Calculations on Bi substituting for Se (4-fold site) in Sr2SnSe4 (Ama2) (1 in 16) with BLYP yield a calculated HOMO-LUMO energy gap ΔEHL of 0.194 eV.
Calculations on the (10-10) surface of FePt2 (P-62m) (12.7 Å film) with hybrid DFT (HSE06) (remark: doubtful: it includes the strain energy of another functional's geometry) yield a surface energy per unit area of 1.8 J/m².